orthorhombic Hf$_{9}$PdZn$_{3}$Pb (Amm2, orthorhombic), pair: Pb Zn by a learned potential -> lowest two-atom swap energy from a machine-learned potential (MLIP-relaxed cells, no DFT relaxation) -0.05 eV, MLIP energy of the most stable alternative ordering relative to the crystal (smallest cells, or any cell if clearly below the crystal, relaxed with the MLIP but not DFT) 15 meV per atom
monoclinic Hf$_{6}$W$_{3}$Mo$_{2}$Re$_{6}$Zn (C2, monoclinic), pair: Re W by a learned potential -> lowest two-atom swap energy from a machine-learned potential (MLIP-relaxed cells, no DFT relaxation) 0.00 eV, MLIP energy of the most stable alternative ordering relative to the crystal (smallest cells, or any cell if clearly below the crystal, relaxed with the MLIP but not DFT) 0.0 meV per atom
monoclinic La$_{2}$Cu$_{2}$Te$_{3}$Se (P2$_{1}$, monoclinic), pair: Se Te by a learned potential -> lowest two-atom swap energy from a machine-learned potential (MLIP-relaxed cells, no DFT relaxation) -0.35 eV, MLIP energy of the most stable alternative ordering relative to the crystal (smallest cells, or any cell if clearly below the crystal, relaxed with the MLIP but not DFT) -15 meV per atom
Au5Zn (C2/m), pair: Au Zn by a learned potential -> lowest two-atom swap energy from a machine-learned potential (MLIP-relaxed cells, no DFT relaxation) -0.15 eV, MLIP energy of the most stable alternative ordering relative to the crystal (smallest cells, or any cell if clearly below the crystal, relaxed with the MLIP but not DFT) -1 meV per atom
LiNbO3-type ZnTiO$_{3}$, pair: Ti Zn by a learned potential -> lowest two-atom swap energy from a machine-learned potential (MLIP-relaxed cells, no DFT relaxation) 0.48 eV, MLIP energy of the most stable alternative ordering relative to the crystal (smallest cells, or any cell if clearly below the crystal, relaxed with the MLIP but not DFT) -25 meV per atom
tetragonal Y$_{2}$Mg$_{3}$Ge$_{3}$O$_{12}$ (I4$_{1}$/acd, tetragonal), pair: Mg Y by a learned potential -> lowest two-atom swap energy from a machine-learned potential (MLIP-relaxed cells, no DFT relaxation) -0.01 eV, MLIP energy of the most stable alternative ordering relative to the crystal (smallest cells, or any cell if clearly below the crystal, relaxed with the MLIP but not DFT) -2 meV per atom
NaBaZrSbO6 (P4/nmm), pair: Ba Na by a learned potential -> lowest two-atom swap energy from a machine-learned potential (MLIP-relaxed cells, no DFT relaxation) 0.14 eV, MLIP energy of the most stable alternative ordering relative to the crystal (smallest cells, or any cell if clearly below the crystal, relaxed with the MLIP but not DFT) -2 meV per atom
LuP2O2N3 (P21/c, No. 14), pair: N O by a learned potential -> lowest two-atom swap energy from a machine-learned potential (MLIP-relaxed cells, no DFT relaxation) 1.50 eV, MLIP energy of the most stable alternative ordering relative to the crystal (smallest cells, or any cell if clearly below the crystal, relaxed with the MLIP but not DFT) 43 meV per atom